2H-GaN (thickness 10 µm, doping 6e15 cm⁻³) was studied in VASP (PBE), where its BV equals 1290 V, its peak electric field at breakdown equals 1.88 MV/cm, its log₁₀ tunnelling current density at breakdown equals -2.34 A/cm², its electron drift velocity at the breakdown field equals 1.13 10⁷ cm/s and its hole impact ionization threshold energy equals 3.05 eV.
4H-BN (thickness 10 µm, doping 2e15 cm⁻³) was studied in VASP (PBE), where its BV equals 4750 V, its peak electric field at breakdown equals 5.01 MV/cm and its hole impact ionization threshold energy equals 7.13 eV.
a cubic (3C) BP layer with a thickness of 20 µm and a doping density of 4 × 10¹⁵ cm⁻³ was studied in VASP (PBE), where its BV equals 288 V, its peak electric field at breakdown equals 0.666 MV/cm, its field required for an electron-initiated impact ionization coefficient of 10⁴/cm equals 0.759 MV/cm and its electron drift velocity at the breakdown field equals 1.33 10⁷ cm/s.
a 32 µm thick 3C-C layer with a doping concentration of 2 × 10¹⁵ cm⁻³ was studied in Quantum ESPRESSO (PBE), where its BV equals 4550 V and its electron drift velocity at the breakdown field equals 1.72 10⁷ cm/s.
4H-Al<sub>3</sub>GaN<sub>4</sub> (thickness 9 µm, doping 2e15 cm⁻³) was studied in PBE bands corrected to HSE06 with PBE electron-phonon scattering, in energy-diffusion and device equations, where its BV equals 3740 V and its peak electric field at breakdown equals 4.34 MV/cm.
1 µm of GaIn3P4, doped to 3e16 cm⁻³ was studied in VASP (mBJ), where its BV equals 53.0 V, its log₁₀ tunnelling current density at breakdown equals -16.2 A/cm² and its E-field for a hole avalanche coefficient β<sub>p</sub> of 10⁴ cm⁻¹ equals 0.541 MV/cm.
1 µm of AlAs, doped to 1e15 cm⁻³ was studied in VASP (mBJ), where its BV equals 50.6 V and its E-field for a hole avalanche coefficient β<sub>p</sub> of 10⁴ cm⁻¹ equals 0.589 MV/cm.
a 6 um, 1E16/cm3 doped 3C-SiC drift region was studied in VASP (PBE), where its BV equals 374 V, its peak electric field at breakdown equals 1.15 MV/cm, its field required for an electron-initiated impact ionization coefficient of 10⁴/cm equals 1.08 MV/cm and its electron drift velocity at the breakdown field equals 1.44 10⁷ cm/s.
0.5 µm of InP, doped to 1e16 cm⁻³ was studied in VASP (PBE), where its BV equals 20.7 V, its log₁₀ tunnelling current density at breakdown equals 2.42 A/cm², its electron drift velocity at the breakdown field equals 0.609 10⁷ cm/s and its E-field for a hole avalanche coefficient β<sub>p</sub> of 10⁴ cm⁻¹ equals 0.300 MV/cm.
a 0.8-µm-thick GaAs layer doped at 1 × 10¹⁵ cm⁻³ was studied in VASP (mBJ), where its BV equals 27.4 V, its electron impact ionization threshold equals 2.98 eV and its electron drift velocity at the breakdown field equals 0.498 10⁷ cm/s.
Within Quantum ESPRESSO (PBE), 2H-AlN (thickness 5 µm, doping 7e15 cm⁻³) is found to have a BV of 2450 V, a peak electric field at breakdown of 5.26 MV/cm, a log₁₀ tunnelling current density at breakdown of -5.83 A/cm² and an electron drift velocity at the breakdown field of 0.892 10⁷ cm/s.
Within Quantum ESPRESSO (PBE), 2H-AlGaN<sub>2</sub> (thickness 20 µm, doping 4e15 cm⁻³) is found to have a BV of 3940 V, a log₁₀ tunnelling current density at breakdown of -5.96 A/cm², a field required for an electron-initiated impact ionization coefficient of 10⁴/cm of 4.31 MV/cm and a hole impact ionization threshold energy of 3.90 eV.